Calculations on a (101̄0)-oriented ordered Cs₀.₅K₀.₅NaTe surface in P3̄m1, trigonal (d_slab = 13.9 Å) with mBEEF (remark: doubtful: it includes the strain energy of another functional's geometry) yield a surface energy σ of 0.52 J m-2. Calculations on a film, in (112̄0) orientation, of NiF₃ (thickness of about 10 Å, with substitution of the outermost F by H) with HSE03 yield a calculated bandgap energy of 1.07 eV. Calculations on Ge_{Al} (site 7 of 7) in Al₇As₅Sb₂ in R3m, rhombohedral (on 1 of 21 sublattice sites) with r²SCAN (remark: doubtful) yield a net magnetic moment of the simulation cell (spin only) of 0.250 μB and a maximum spin magnetic moment on a single atom of 0.034 μB. Calculations on Ag substituting for Pd (8-fold site) in Mg3Pd4Al2 in P-3m1 (1 in 16) with GGA-PBEsol yield an electronic density of states near the Fermi level (within about 0.4 eV) of 0.362 states/eV per atom. Calculations on CuCdGaS₃ in Cm, monoclinic with PET-OMat-S (machine-learned potential) yield a bulk modulus B of 65 GPa. With HSE, we obtain for CuSiO₃ in Pmma, orthorhombic (remark: not the ground state) a calculated HOMO-LUMO gap of 3.795 eV and a maximum spin magnetic moment on a single atom of 0.751 μB. With r2SCAN+SOC, we obtain for a (112̄0)-oriented BaRh₂In surface in R3̄m, rhombohedral (d_slab = 6.9 Å) an electronic density of states near the Fermi level (within about 0.2 eV) of 0.582 states/eV per atom. With HSEsol, we obtain for a (111)-oriented Sc₂Rh₆B surface in Fm3̄m, cubic (d_slab = 13.7 Å) an electronic density of states near the Fermi level (within about 0.2 eV) of 0.580 states/eV per atom. With GGA-PBEsol, we obtain for RbK₂P in Fm3̄m, cubic a Poisson's ratio νH in the Hill approximation of 0.271, a longitudinal wave velocity of the polycrystalline aggregate of 3.338 km s⁻¹, a polycrystalline transverse sound velocity of 1.870 km s⁻¹ and a Debye temperature derived from elastic moduli of 196.8 K. With HSE, we obtain for ZrAuGa in F4̄3m, cubic a volume per atom of 20.4 Å^3/atom. With DFT-LDA, we obtain for Bi_{S}⁰ (site 2 of 3) in Bi₃AsS₃ in P2₁/m, monoclinic (supercell size: 28 atoms, reference: pure elements) an E_f of 1.55 eV. With r2SCAN+rVV10, we obtain for a neutral Fe vacancy (site 2 of 3) in ScFe12 in Immm (26-atom cell, Fe-rich) (remark: doubtful: it includes the strain energy of another functional's geometry) an E_f of 2.19 eV. With WC, we obtain for Sr substituting for Ba in BaPt2In in P63/mmc (1 in 8) (remark: doubtful) an electronic density of states near the Fermi level (within about 0.4 eV) of 0.407 states/eV per atom. With DFT-LDA, we obtain for the (100) surface of CaTiN2 in Pmmn (9.0 Å film) a calculated bandgap energy of 1.30 eV. Calculations on Sr2MgZnBi4 in C2 with r²SCAN yield a lattice parameter a of 6.466 Å, a cell length b of 6.466 Å and a length of lattice vector c of 12.30 Å. With AM05, we obtain for Heᵢ⁰ in CsRbAuP in Ama2, orthorhombic (supercell size: 32 atoms, reference: pure elements) (remark: doubtful: it includes the strain energy of another functional's geometry) an E_f of 0.59 eV. Calculations on a (101)-oriented KTlSe₂ surface in I4/mcm, tetragonal (d_slab = 13.2 Å) with HSE yield a calculated smallest valence-to-conduction band gap at the same k-point of 2.112 eV. With r²SCAN, we obtain for Ti_{Hf} (site 1 of 2) in CaHf₄S₈ in R3̄m, rhombohedral (on 1 of 8 sublattice sites) a substitution energy E_sub of 0.47 eV. Calculations on Ba₂CuAg₃O₄ in C2/m, monoclinic with r²SCAN yield a calculated density of 6.684 g/cm³, a mean nearest-neighbour (NN) spacing of 2.097 Å, a lattice parameter a of 11.91 Å, a cell length b of 5.928 Å, a length of lattice vector c of 5.734 Å and an angle between the a and c axes of the conventional cell of 117.1 °. With HSE, we obtain for Co2Pt2Ni5 in C2/m (remark: doubtful: it relaxed to a cell whose proportions differ from the given one's by over 8%) a ΔEf of -0.29 eV per atom. With PET-MAD-S 1.6+D3(BJ) (machine-learned potential), we obtain for SrYSe2F in P4/nmm a c44 of 3.64 GPa and a Poisson's ratio νH in the Hill approximation of 0.376. With N12, we obtain for TaMo₃S₇Te in P3m1, trigonal an electronic density of states near the Fermi level (within about 0.4 eV) of 0.246 states/eV per atom. With PBEsol+SOC, we obtain for a (100)-oriented Co₂Pt surface in C2/m, monoclinic (d_slab = 3.9 Å) a surface energy σ of 2.59 J m-2. Calculations on Cd3Se2Te in I-4m2 with HSE yield a lattice parameter a of 4.451 Å and a length of lattice vector c of 18.78 Å.